{"formula": "InSn₂Br₅", "sg": "I4/mcm, no. 140", "xc": "r2SCAN+rVV10 and r2SCAN", "total infrared intensity [km/mol]": 1598, "highest polar longitudinal frequency [cm-1]": 183}
{"formula": "cubic diamond (carbon)", "xc": "DFT (r2SCAN)", "total infrared intensity [km/mol]": 0.00}
{"formula": "TiVO₄", "sg": "I4₁md, no. 109", "xc": "r2SCAN+U and HSE06", "total infrared intensity [km/mol]": 15743, "highest polar longitudinal frequency [cm-1]": 868}